Calculated properties

Task: estimate the transition-state theory on r²SCAN+rVV10 result for the reaction [CH3O3S]* + HfCl4 → Cl* + [CH3O3S]HfCl3 at a full inhibitor layer of methanesulfonic acid (bound by MeSO3H + OH* → CH3SO3* + H2O; 3.4 per nm²) on amorphous SiO2 with 4.1 OH per nm² (1.45 nm² cell, gas at 10 Pa) (remark: not checked against measurements; one patch of a glass that a learned potential made; the slab has a lower form; with estimated vibrations).
Answer: Arrhenius activation energy of the reaction from the adsorbed state (250 °C) 1.38 eV, log10 of the prefactor of the reaction from the adsorbed state in s⁻¹ (250 °C) 13.1, log10 of the rate constant of the reaction from the adsorbed state in s⁻¹ (250 °C) -0.2, log10 of the reverse rate constant in s⁻¹ (250 °C) 4.6, Arrhenius activation energy of desorption of the gaseous product (250 °C) 1.21 eV and log10 of the prefactor of desorption of the gaseous product in s⁻¹ (250 °C) 20.3

Q: What does optB88-vdW//r²SCAN+rVV10 give for the reaction HfCp(NMe2)3 → C11H22HfN3* + H* (by C-H scission; HfCp(NMe2)3 = (cyclopentadienyl)tris(dimethylamido)hafnium) at a full inhibitor layer of bis(dimethylamino)dimethylsilane (bound by SiMe2(NMe2)2 → SiC4H12N* + C2H6N*; 1.3 per nm²), less one molecule per cell, on bare W(110) slab (1.48 nm² cell) (remark: not checked against measurements)?
A: The reaction energy (from the separated reactants to the adsorbed products) is -2.04 eV.

Task: estimate the rev-vdW-DF2 result for the band of the O-H stretch of OH bonded to Hf (one mode per cell) at the reacting site before the step O-H* + Hf(OMe)4 → O-Hf(OMe)3* + MeOH on hydroxylated (1̄11) surface of monoclinic HfO₂ with 2.3 terminal OH/nm² and 2.3 bridging OH/nm² (1.3 nm² cell).
Answer: mean length of the stretching bonds 0.972 Å

Task: estimate the one-shot HSE06 on r²SCAN+rVV10 orbitals and geometries result for a freestanding (001)-oriented brookite (Pbca) TiO₂ film 6 cation layers thick (indexed on a 9.2 × 5.4 × 5.1 Å cell, with 2 HCl taken up on each face per 50 Å² cell) (remark: this method missed its lab check; sensitive to the arrangement of H; the k-mesh can miss a band edge).
Answer: ionisation energy (from the bulk band edge, mean of both faces) 8.86 eV

Task: estimate the DFT (PBEsol) result for the 180-degree domain wall lying in (010) in ferroelectric Pca21 ZrO₂ (with the tetragonal pattern kept and the polar layers in register, strained across the polar axis by +1.5% along a and 0% along b) (remark: not checked against measurements).
Answer: wall energy 296.8 mJ/m², barrier for the whole wall to move one step (with oxygen staying in its cation tetrahedron) 20.9 mJ/m² and change in polarization across the wall (with oxygen staying in its cation tetrahedron) 103.1 μC/cm²

Task: estimate the LC-ωPBE-D3(BJ)/SMD//B3LYP-D4 result for InCl₂(H₂O)–SbH₂ + H₃O⁺(aq) (In–Sb acid hydrolysis, InSb cluster model) (3 further explicit waters, etchant at 1 mol/L, hydrolysis) (remark: this method missed its lab check; the metal has fewer neighbors than in many solids, so may react far more easily than its film; the metal may hold too few waters; ωB97M-V's barriers on metals are below measured ones).
Answer: Gibbs energy barrier at 25 °C (largest rise from the reactants or any minimum reached first) 90.2 kJ/mol and log10 of the Eyring rate per bond in s⁻¹ (25 °C, 1 mol/L of etchant) -3.0

Q: What does r²SCAN ΔSCF on r²SCAN+rVV10 geometries give for a C atom (in C4F5; bonded to 2 C and F) of reacted hexafluorobutadiene (split into C4F5 (on Ti) and F (on Ti)) on bare TiN (100) substrate (coverage 0.86 per nm²) (remark: its lab check passed, but had no case like this; other products may be lower)?
A: The core-level C 1s binding energy (from the Fermi level, calibrated to one measured line) is 287.42 eV.

Q: What does detailed balance with unit sticking on optB88-vdW//rev-vdW-DF2 give for SiF₂ adsorbed on the Si-terminated Mo₃Si(110) surface (remark: the same calculation in rev-vdW-DF2 missed its lab check on binding energies)?
A: The log10 of the desorption rate constant in s⁻¹ (200 °C) is -2.9, the log10 of the desorption rate constant in s⁻¹ (300 °C) is 0.5 and the log10 of the desorption rate constant in s⁻¹ (400 °C) is 2.8.

Q: What does HSE06 on r²SCAN geometries give for GaN (P63mc) with Si on 2.78% of the Ga sites (1.2×10²¹ cm⁻³) (periodic array of neutral dopants, at the undoped r2SCAN lattice, no spin-orbit coupling) (remark: not checked against measurements)?
A: The band velocity relative to the undoped band's (corrected for the array's band folding, at the Fermi surface) is 1.01, the spectral weight kept by the unfolded band (at the Fermi surface) is 98 %, the share of the band on Si (at the Fermi surface) is 0.8 % and the share of the band on the replaced atom before doping (at the Fermi surface) is 1.0 %.

Q: What does r²SCAN+rVV10 give for Ca and Ti co-doped wurtzite AlN (8.33% and 8.33% of cation sites, respectively) ((0001) film at +3% biaxial strain, one quasi-random Al40Ca4Ti4N48 cell, single domain) (remark: not checked against measurements)?
A: The elastic constant C11 is 298 GPa, the elastic constant C12 is 108 GPa, the elastic constant C13 is 112 GPa, the elastic constant C33 is 220 GPa and the elastic constant C44 is 116 GPa.

Task: estimate the HSE06 on r²SCAN geometries result for ruthenium interstitial in amorphous MgSiO₃ (charge +3, Fermi level at mid-gap, mean over cells' lowest sites) (remark: not checked against measurements; a learned potential made the glass).
Answer: solution energy (against a free Ru atom) -1.43 eV

Q: What does DD-PBE0 on HSE06 geometries give for a nearest-neighbor Cᵢ–Cᵢ pair in diamond (carbon) (charge +1, spin 1/2, about C2h symmetry, nucleus: C with 4 C at 1.41 to 1.56 Å, 3.25 Å from the atom with the most spin, mean of 2 alike)?
A: The isotropic ¹³C hyperfine coupling a is 15.1 MHz, the axial ¹³C hyperfine coupling b (A∥ = a + 2b) is 2.92 MHz and the net spin on the atom (in its Voronoi cell) is 0.018 electrons.

Task: estimate the ωB97M-V/C-PCM//B3LYP-D4 result for the aqueous acid etch step on an oxidized Ta nitride surface (cluster TaO(OH)₂-NHTaO(OH)₂, Ta-N bond hydrolyzed with H₃O⁺) (3 further explicit waters, etchant at 1 mol/L, hydrolysis) (remark: this method missed its lab check; the change with temperature is unreliable; the metal has fewer neighbors than in many solids, so may react far more easily than its film; the metal may hold too few waters; ωB97M-V's barriers on metals are below measured ones; forms with a further bridge, which can be much lower, were left out).
Answer: log10 of the Eyring rate per bond in s⁻¹ (80 °C, 1 mol/L of etchant) 5.5 and log10 of the Eyring rate per bond in s⁻¹ (160 °C, 1 mol/L of etchant) 6.9

Task: estimate the PW6B95-D3(BJ)//ωB97X-D3(BJ) result for the metathesis reaction SiF₄ + SiH₂Cl₂ → SiClF₃ + SiH₂ClF in the gas phase (remark: not checked against measurements).
Answer: reaction enthalpy at 298 K 10.7 kJ/mol

Task: estimate the r²SCAN + transition-state theory result for H_i in a-In-Zn-O (In:Zn = 5:1) (174-atom sample no. 1) (remark: a learned potential made the glass; not checked against measurements).
Answer: ratio of the proton's diffusivity to the deuteron's (at 100 °C) 2.0, ratio of the proton's diffusivity to the deuteron's (at 200 °C) 1.9, ratio of the proton's diffusivity to the deuteron's (at 300 °C) 1.8 and ratio of the proton's diffusivity to the deuteron's (at 400 °C) 1.6

Task: estimate the LC-ωPBE-D3(BJ)/SMD//B3LYP-D4 result for the aqueous cleavage of the Sn-O bond of Sn(OH)3-OIn(OH)2(H2O) (a cluster model of an oxide of In, Ga, Zn or Sn, such as IGZO or ITO) by HF (3 further explicit waters, etchant at 1 mol/L, a path on which the metal first binds the new group) (remark: this method missed its lab check; the change with temperature is unreliable; the metal has fewer neighbors than in many solids, so may react far more easily than its film; the metal may hold too few waters; ωB97M-V's barriers on metals are below measured ones; forms with a further bridge, which can be much lower, were left out).
Answer: log10 of the Eyring rate per bond in s⁻¹ (80 °C, 1 mol/L of etchant) 4.9